When the Y4SnTe4 (010) surface (space group C2/m, monoclinic) (slab thickness = 4.3 Å) is calculated with r²SCAN+SOC, the electron affinity is 3.99 eV. When the AgZn2GaO4 (100) surface (space group I-42m, tetragonal) (slab thickness = 9.6 Å) is calculated with r²SCAN, the electron affinity is 5.95 eV.